| Formula | Case | Functional | Remark | Lower limit of log10 of the uptake rate on W(110) over that on Si3N4 (350 °C) | Upper limit of log10 of the uptake rate on W(110) over that on Si3N4 (350 °C) |
|---|---|---|---|---|---|
| bare W(110) versus amorphous Si3N4 with 4.3 NH2 and 4.3 NH per nm² | initial uptake of Mo(CO)6 after the inhibitor iodoethane (100 Pa; a full layer wherever it stays), 10 Pa precursor partial pressure | transition-state theory on rev-vdW-DF2//r²SCAN+rVV10 (no better than guessing on published processes) | this method missed its lab check on sticking probabilities; first steps on ideal surfaces, not a film's selectivity; one patch of a glass that a learned potential made; the limits are for a further step that takes 1 s or no time; the slab has a lower form; this approach missed its lab check on selectivity; uptake on W(110) is rough | -1.3 | 1.1 |